Calculated properties

Mg-Zr codoped zincblende Al0.75Sc0.25N with 4.17% and 4.17% of the cations replaced, respectively, unstressed, disorder represented by a single Al32Sc12Zr2Mg2N48 quasirandom cell by r2SCAN meta-GGA (remark: the same calculation in HSE06 missed its lab check) → calculated band gap (counting any defect levels) 3.0 eV
RuSi (Pm-3m), bromine trapped by the silicon vacancy, Br adjacent to 8 Ru and 6 Si by PBEsol on rescaled r2SCAN geometries (remark: not checked against measurements; the small cell strains the interstitial, raising its energy) → E_b of interstitial Br to the vacancy (no ZPE, E_b > 0 for attraction) 6.45 eV, E_b(Br–vacancy) for interstitial Br (positive = bound, incl. r²SCAN ZPE) 6.47 eV
monoclinic ZrO2 (P21/c), Se on O's site, charge -1, spin 1/2, on the O site with 3 Zr at a mean 2.09 Å, about C1 symmetry, nucleus: Zr with 7 O at 2.06 to 2.29 Å, 3.13 Å from the atom with the most spin by PBEsol on HSE06 geometries → spin density integrated over the atom's Voronoi cell 0.155 electrons
SiH3(NMe2) adsorbed on bare IrO2(110), coverage 0.83 per nm², intact by vdW-DF2 (remark: partly dissociated, with a bond stretched by over 18%; the thin slab distorts; at best metastable, as a reacted form is lower in r2SCAN+rVV10) → shortest adsorbate–surface H–Ir distance 1.78 Å
monoclinic HfO2 (P21/c), Sc on Hf's site next to Y on Hf's site, charge -1, spin 1/2, about C1 symmetry, nucleus: Sc with 7 O at 2.06 to 2.26 Å, part of the defect, 2.15 Å from the atom with the most spin by HSE06 hybrid DFT (remark: transition-metal guests' couplings missed their lab check; this charge is never the stable one) → scandium-45 isotropic hyperfine constant -13.0 MHz, axial ⁴⁵Sc HFC parameter b (A_∥ = A_iso + 2b) 0.42 MHz
amorphous In-Zn-O with In:Zn = 1:3, O atom (bonded to 2 In and 2 Zn; 3.71 Å from the defect) at interstitial H (charge -1; as a hydroxyl; nearest metals Zn at 2.5 Å, Zn at 2.6 Å, Zn at 2.7 Å, Zn at 2.7 Å and In at 2.9 Å) by HSE06 on r2SCAN geometries (remark: such values missed their lab check; a learned potential made the glass; it may ionize in a larger cell; metals trap two of the electrons, and in HSE06 such forms are almost never as stable as charge +1; includes a lasting rearrangement of the glass) → ¹⁷O C_Q -2.53 MHz
4H-SiC, Si–vacancy complex (SiC–VC), 4H polytype, charge -1, C1 symmetry, local vibrational mode: the highest of 2, mainly a stretch of Si-Si, in a phonon gap by r2SCAN meta-GGA → proportion of the vibrational mode's kinetic energy localised on the silicon of the defect 0.42, proportion of the vibrational mode's kinetic energy localised on one silicon atom 2.16 Å from the defect's silicon 0.28, proportion of the vibrational mode's kinetic energy localised on one silicon atom 2.17 Å from the defect's silicon 0.10, proportion of the vibrational mode's kinetic energy localised on one silicon atom 2.20 Å from the defect's silicon 0.03, inclination to the c axis of the motion of the silicon atom in the defect 19 °
α-PbO2-type TiO2 with 1 Dy for Ti and 1 Ta for Ti in 16 formula units, lowest arrangement found, stress-free, space group P1 by HSE06 on r2SCAN+rVV10 geometries (remark: not checked against measurements; the α-PbO2-type cell's phonons weren't tested; 4f levels left out) → calculated band gap 4.3 eV
decomposition step of surface-bound cyclic C(CH3)CH(O)CHCHCH to cyclic C(CH3)CH(O)CHCCH plus adsorbed H on Ir(100) by harmonic transition-state theory on rev-vdW-DF2 (remark: this method missed its lab check on barriers) → log10 k_fwd (s⁻¹) at 200 °C 5.9, log10 k_fwd (s⁻¹) at 300 °C 7.2, log10 k_fwd (s⁻¹) at 400 °C 8.2, log10(k_rev/s⁻¹) at 300 °C, per site at unit coverages 8.0
amorphous In-Ga-O with In:Ga = 2:1, O atom (bonded to 2 In and 1 Ga; 3.89 Å from the defect) at an O vacancy holding one H (charge -1; as H on metal; the missing O was bonded to 2 In and 2 Ga; nearest metals In at 1.9 Å, Ga at 2.1 Å, In at 2.2 Å, Ga at 2.3 Å and Ga at 3.4 Å) by r2SCAN meta-GGA (remark: not checked against measurements; a learned potential made the glass; it may ionize in a larger cell; metals trap two of the electrons, and in HSE06 such forms are almost never as stable as charge +1; includes a lasting rearrangement of the glass; without the cell's charged background, about 0.2 eV higher per unit of positive charge; with the core hole its sign may differ) → initial-state O 1s binding energy relative to the average for oxygen in the defect-free film -0.15 eV, initial-state chemical shift of the O 1s XPS binding energy from the same atom's defect-free value 0.10 eV
Cu (Fm-3m), interstitial Br (Br_i), P_Br2 = 1 bar, solid solution only, compounds not considered by r2SCAN+rVV10 on rescaled r2SCAN geometries (remark: not checked against measurements; the small cell strains the interstitial, raising its energy) → log₁₀ solubility of Br (Br/host atomic ratio) at 100 °C -79.8, log₁₀ solubility of Br (Br/host atomic ratio) at 400 °C -45.6, log₁₀ solubility of Br (Br/host atomic ratio) at 800 °C -29.7
ordered Hf0.5Zr0.5O2 (Pc), La–Mg complex (LaHf–MgHf), polar orthorhombic phase, Hf and Zr in alternate (001) planes, charge 0, spin 1/2, about C1 symmetry, nucleus: Zr with 7 O at 2.04 to 2.30 Å, 2.1 Å from the atom with the most spin by HSE06 hybrid DFT (remark: a lower, rearranged state exists) → e²qQ/h (⁹¹Zr) -51.5 MHz, nuclear quadrupole coupling asymmetry η 0.35, spin density integrated over the atom's Voronoi cell -0.008 electrons, N_s↑ − N_s↓ in the atom's PAW sphere -0.002 electrons, atomic d spin population ρ_d (PAW sphere) -0.007 electrons
V_Si near the interface of HfO2 over SiO2 on Si(110), 6.5 Å into the Si from interface 4, the lower (110) face of Si against SiO2, at a site bonded to 4 Si by HSE06 hybrid DFT (remark: one site in one model; one charge is only metastable; a nearby site is lower; a lower state of another sort isn't counted; this method missed its lab check) → thermodynamic charge-state transition energy (+2/+1) from the top of the silicon valence band -0.17 eV, E_C − E_t (+2/+1, Si) 1.29 eV, trap energy E_T − E_V for the +2/+1 transition, with respect to the a-HfO2 valence band 2.40 eV, E_C − E_t (+2/+1, a-HfO2) 3.16 eV, trap energy E_T − E_V for the +2/+1 transition, with respect to the a-SiO2 valence band 3.41 eV, E_C − E_t (+2/+1, a-SiO2) 4.07 eV
gas-phase formation of Al(CH3)I2 and CH4 from Al(CH3)2I and HI by protonolysis by PW6B95-D3(BJ)//ωB97X-D3(BJ) → Δ_rH(298 K) -149.2 kJ/mol
tetragonal SrTiO3 (I4/mcm), Os-for-Ti substitution (OsTi), spin state with total moment 2 μB for defect charge 0 and 1 μB for defect charge -1 by r2SCAN meta-GGA (remark: depends on the cell's size; may include a distortion of the host itself; such energies were too low in their lab check) → vertical excitation energy from the defect level to the CBM, initial charge state -1 0.77 eV, vertical photoluminescence energy for hole capture at charge -1 1.53 eV
bare (111)-oriented Rh, band of the C-H stretch of CH bonded to two C and Rh (the higher in wavenumber of 2 such; 4 modes per cell) at the reacting site before the step C5H5* + H* → CpH (earlier: CpH dissociates at a bond to H), lateral cell size 1.0 nm² by r2SCAN+rVV10 (remark: such values missed their lab check in r2SCAN+rVV10) → harmonic vibrational frequency (intensity-weighted average) 3166 1/cm, Morse-corrected vibrational frequency 3036 1/cm, harmonic wavenumber ν̃ of the deuterated analogue (D instead of H) 2345 1/cm
(101)-oriented TiO2/SnO2 superlattice in the rutile structure, Pc phase at zero stress, repeating sequence of 3 and 1 cation layers by HSE06 on r2SCAN+rVV10 geometries (remark: not checked against measurements; the rutile cell can't hold a distortion that may lower it) → calculated band gap 3.6 eV
CH3CH2CH2CH3* → CH3CH2CH2CH2* + H* step on the (001) face of Al/Cu-terminated η2-CuAl, indexed with b < c < a by RPBE//rev-vdW-DF2 (remark: the reactant is unbound in this method, so this means little) → barrier height from the adsorbed reactant to the transition state 1.60 eV
α-cristobalite SiO2(101) at 4.9 NH2/nm², etch step (*O)SiF3 + HCl(g) → *OH + SiClF3(g) (HCl breaking the last Si-O back bond; once the site has reacted with 2 HF), periodic slab with a lateral area of 1.63 nm² by RPBE//r2SCAN+rVV10 (remark: not checked against measurements; a better way to the gas may need less; the surface is metastable, as it has a lower form) → desorption energy of the gas-phase product -0.24 eV
non-crystalline In–Ga–Zn oxide with [In]:[Ga]:[Zn] = 3:1:1, O atom (bonded to 1 In, 1 Ga and 2 Zn; 3.01 Å from the defect) at an O vacancy holding one H (charge +1; as H on metal; the missing O was bonded to 3 In; nearest metals In at 2.0 Å, In at 2.1 Å, In at 2.3 Å, Zn at 2.8 Å and Ga at 3.3 Å) by r2SCAN meta-GGA (remark: such values missed their lab check; a learned potential made the glass; includes a lasting rearrangement of the glass) → ¹⁷O C_Q -2.19 MHz, asymmetry parameter of the nuclear quadrupole interaction 0.48
Ta(110) (clean surface), ordered monolayer of the carboxylic acid C3H6O2 (R-COOH → RCOO* + ½ H2, R = ethyl), molecular coverage 4.35 nm⁻², 1 per periodic cell by rev-vdW-DF2 (remark: this kind of calculation missed its lab check; such changes were mostly too negative; a carboxylate has bent over, and binds through its carbon too) → work function shift ΔΦ on coating -1.62 eV
MoI4 adsorbed on the Mo(110) surface precovered with 10.7 × 10^14 H atoms/cm², simulation cell of 1.12 nm² in the surface plane by optB88-vdW//rev-vdW-DF2 (remark: the same calculation in rev-vdW-DF2 missed its lab check on clean surfaces; it may split as it lands) → ΔE_ads (negative for stable adsorption) -5.45 eV
the reaction Co(PF3)2* → Co(PF3)* + PF3* on Co/Si-terminated CoSi2(110) by harmonic transition-state theory on RPBE//rev-vdW-DF2 → log10 k_fwd (s⁻¹) at 200 °C 8.0, log10 k_fwd (s⁻¹) at 300 °C 8.9, log10 k_fwd (s⁻¹) at 400 °C 9.5, log10(k_rev/s⁻¹) at 300 °C, per site at unit coverages -5.4
P on Si's site near the interface of SiO2 on Si0.75Ge0.25(001) strained to Si, 1.1 Å into the amorphous SiO2 from interface 1, at a site bonded to 4 O by HSE06 hybrid DFT (remark: one site in one model) → net spin magnetic moment in charge state 0 1 Bohr magnetons, nearest-neighbor distance of the P atom, to O, charge state 0 1.609 Å, q_IAO(P), charge state 0 1.33 e, largest atomic Hirshfeld spin population, on Ge, charge state 0 0.42 Bohr magnetons
Zn_i in a-SiOCN:H (11% H), averaged over the lowest-energy site in each cell by PBEsol on r2SCAN geometries (remark: not checked against measurements; the glass is a bond-switching model) → transition level (0/2+) above E_v 0.88 eV
β-Ga2O3, Li–H complex (Li_Ga–H_i), 4-coordinate Ga site, mean Ga–O bond length 1.84 Å, spin-only moments 2 μB (charge +1) and 1 μB (charge 0) by r2SCAN meta-GGA (remark: the host also self-traps holes; from an extrapolated curve; such barriers missed their lab check, and real ones can be far lower) → classical hole trapping barrier from configuration-coordinate potential energy curves, defect charge 0 before capture 0.07 eV, Marcus barrier for valence-band hole capture by the 0 charge state 0.07 eV
Pt4 cluster adsorbed on clean TiC(100), lowest in energy among the heaped or upright isomers by r2SCAN+rVV10 → r_min(Pt-Pt) within the cluster 2.56 Å, shortest distance to a surface C atom 1.93 Å, cluster net charge from Bader analysis -1.24 e, Hirshfeld-partitioned net spin moment on the supported cluster 0.0 Bohr magnetons, cluster–substrate binding energy excluding the relaxation of the detached cluster (positive = bound) 11.01 eV
alpha-Al2O3 (R-3c), Mg on Al's site next to N on O's site, charge +1, spin 1/2, about C1 symmetry, nucleus: Al with 6 O at 1.83 to 1.98 Å, 2.84 Å from the atom with the most spin by HSE06 hybrid DFT → quadrupole coupling constant C_Q(²⁷Al) 4.94 MHz, nuclear quadrupole coupling asymmetry η 0.60, spin density integrated over the atom's Voronoi cell 0.009 electrons, N_s↑ − N_s↓ in the atom's PAW sphere 0.002 electrons, p-orbital spin population in the atom's PAW sphere 0.004 electrons, atomic d spin population ρ_d (PAW sphere) 0.002 electrons
Ti5Si3 (P63/mcm), N trapped at a vacancy of Ti, the lowest of the inequivalent Ti sites, N next to 5 Ti, including the vacancy's formation, N taken from NH3 with release of H2, removed Ti referred to the pure element by RPBE on rescaled r2SCAN geometries (remark: not checked against measurements; a site further from the vacancy may bind it more) → heat of solution without zero-point correction 1.36 eV, ZPE-corrected solution energy (ZPE from r2SCAN) 0.94 eV
indium on the hafnium site near the interface of a-HfO2 on a-InGaZn4O7, d = 6.0 Å from interface 2 into a-HfO2, local coordination 6 × O by TASK (remark: one site in one model; involves a charge at which the stack's own anions bond to each other; the same calculation in HSE06 missed its lab check) → trap energy E_T − E_V for the +1/-1 transition, with respect to the a-InGaZn4O7 valence band 0.55 eV
substrate-free ultrathin film of anatase-type TiO2 (parent space group I41/amd, (101) orientation, 6 cation layers), 2 × 1 lateral supercell, no passivation, Al_Ti ×2 and V_O ×1 per 39 Å² cell, dopants in the outermost cation plane by one-shot HSE06 on r2SCAN+rVV10 orbitals and geometries (remark: not checked against measurements; the k-mesh can miss a band edge) → ionisation energy at the face closer to the dopants 7.89 eV, energy from the valence band maximum to the vacuum level at the far face 8.40 eV
reaction Ti(N(CH3)2)2Cl2* → Ti(CH3NCH2)(N(CH3)2)Cl2* + H* on Al-terminated γ-TiAl(110) precovered with 3.7 CH3CH(CH2)CH3 per nm², simulation cell of 1.37 nm² in the surface plane by harmonic transition-state theory on optB88-vdW//rev-vdW-DF2 (remark: the same calculation in rev-vdW-DF2 missed its lab check on clean surfaces' barriers; the barrier may be too high, as the path starts above the reactants' lowest state; the surface itself rearranges; the layer rearranges into a higher form than its reference, and a lower one may exist; may include a further rebuilding of the surface; may be too fast, as any rise to the separated fragments isn't counted) → common logarithm of the reaction probability per surface collision from the gas phase at 300 °C, layer blocking not included -15.0